Calculated properties

HgSnBi₂ (110) (Fm3̄m), 10.8 Å film | r2SCAN meta-GGA | theoretical band-gap energy 0.00 eV
In₂CrAlO₆ (R3) | HSE06 hybrid DFT | theoretical band-gap energy 3.30 eV
BaIrPtO6 (P312) | HSE06 hybrid DFT | theoretical band-gap energy 1.13 eV
TaMo₂ (P4/mmm) | r2SCAN meta-GGA | theoretical band-gap energy 0.00 eV